Simulation summary

Calculations on a single Ga atom adsorbed on the bare (001) surface of W2N in the tetragonal β-Mo2N structure with rev-vdW-DF2 (remark: the surface is metastable, as it has a lower form) yield a closest N separation at the diffusion saddle point (lowest-barrier hop) of 2.29 Å, a height h at the TS of the most favorable hop, above the top atom of the clean surface of 1.85 Å, a net atomic charge from Bader analysis at the saddle of the easiest hop of 0.11 e and an adatom local spin magnetic moment, magnitude, by Hirshfeld analysis at the saddle of the minimum-barrier hop of 0.00 μ_B.
With r2SCAN+rVV10, we obtain for an isolated Zr adatom on the bare AlN(10-10) surface a nearest-neighbor N distance at the lowest-energy site of 2.07 Å, an adsorption height at the most stable site, measured from the clean surface's topmost atom of 1.57 Å, a QTAIM (Bader) charge at the minimum-energy site of 1.02 e and an absolute value of the Hirshfeld-projected spin moment on the adatom, most stable site of 0.88 μ_B.
With r2SCAN+rVV10, we obtain for an isolated Ti adatom on the bare ZrN(100) surface (remark: the program warned about an electronic state) a nearest-neighbor N distance at the lowest-energy site of 1.95 Å, an adsorption height at the most stable site, measured from the clean surface's topmost atom of 1.88 Å, a QTAIM (Bader) charge at the minimum-energy site of 0.14 e and an absolute value of the Hirshfeld-projected spin moment on the adatom, most stable site of 1.54 μ_B.